La3Te4 (I-43d) / PBEsol / E_f: -1.6 eV/atom
Zn3SbI3 (Pm) / HSE06 / calculated electronic band gap: 1.9 eV
SnAlMo3Nb3(201) (Pmm2) / r²SCAN+rVV10 / E_surf: 2.7 J/m2
AgGaGeS4 (I-4) / Boltzmann equation in r²SCAN / wave-like tunneling fraction of the lattice thermal conductivity at 300 K from the Boltzmann transport equation with r2SCAN: 3.26 % / r2SCAN Boltzmann-transport lattice thermal conductivity anisotropy (highest/lowest direction) at 300 K: 1.10 / lattice thermal conductivity along the least conductive direction at 300 K (BTE, r2SCAN): 2.53 W/mK / average phonon broadening relative to mode frequency at 300 K from the BTE with the r2SCAN functional: 2.00 % / BTE-calculated mean phonon thermal conductivity κph at 300 K using the r²SCAN functional: 2.62 W/mK; vs expt.: AgGaGeS4 (Fdd2): thermal conductivity = 0.399 W/(m K) (single crystal, 298 K)
Tl2CdGePo4 (I-42m) / r²SCAN+rVV10 / E_f: -0.2 eV/atom
MnP-type ZrTe (Pnma), (101) surface / r2SCAN / WF: 3.8 eV
InAsSe (Pbam), temperature: 300, mass of: As, mass: 300.0 / Boltzmann equation in r²SCAN+rVV10, with As's mass set to 300 (remark: relaxed again to a volume 9% smaller than its try's) / share of κ_lat due to interband phonon tunnelling at 300 K (r2SCAN, Boltzmann equation, mass substitution on one element): 1.77 % / four-phonon scattering fraction for heat-carrying modes at 300 K from the Boltzmann transport equation with r2SCAN and an altered atomic mass for one element: 8.8 % / mean free path above which phonons carry half of the heat at 300 K (Boltzmann transport equation, r²SCAN, altered mass for one element): 35.8 nm / a-axis lattice thermal conductivity κ_lat at 300 K with mass substitution on one element (r2SCAN, phonon BTE): 0.61 W/mK / phonon thermal conductivity along the b axis at T = 300 K from r²SCAN Boltzmann transport calculations with the mass of one atomic species modified: 1.01 W/mK / r²SCAN Boltzmann transport lattice thermal conductivity κ_lat along c at 300 K with an artificial mass for one element: 7.18 W/mK
Mo2MgO4 (Fd-3m), temperature: 300, mass of: Mo, mass: 27.0 / Boltzmann equation in r²SCAN+U, with Mo's mass set to 27 (remark: without scattering by spins) / average lattice thermal conductivity at 300 K (BTE, r2SCAN+U) with the atomic mass of one element changed: 39.82 W/mK / phonon thermal conductivity κph in the best heat-conducting direction at 300 K with the mass of one atomic species altered (Boltzmann transport, r2SCAN with a Hubbard U correction): 39.82 W/mK / lattice thermal conductivity along the least conductive direction at 300 K (BTE, r2SCAN+U, atomic mass of one element modified): 39.82 W/mK / lattice thermal conductivity anisotropy ratio κ_max/κ_min at 300 K (BTE, r2SCAN+U, one element's mass changed): 1.00 / average isotopically pure lattice thermal conductivity at 300 K (BTE, r2SCAN+U, atomic mass of one element modified): 41.46 W/mK / κ_lat(300 K) along the a axis from the BTE with r2SCAN+U force constants and mass substitution on one element: 39.82 W/mK